Formula & Space group & System & Functional & Remark & Computed lowest direct band-gap energy E$_{dir}$ [eV] \\
\hline
NaYRuH6 & F-43m & -0.8% biaxial strain in the (111) plane & HSE06 & - & 4.011 \\
Au2CdSiSe3Te & Cm & - & PBEsol+SOC & doubtful: the gap is so narrow that the bands may be crossed or inverted & 0.037 \\